1. amorphous Si3N4 with one added Be atom, charge 0, mean over cells' lowest sites: r2SCAN meta-GGA (remark: this method missed its lab check; a learned potential made the glass; the guest binds to a flaw of the glass in some cells) dNN of Be 1.61 Å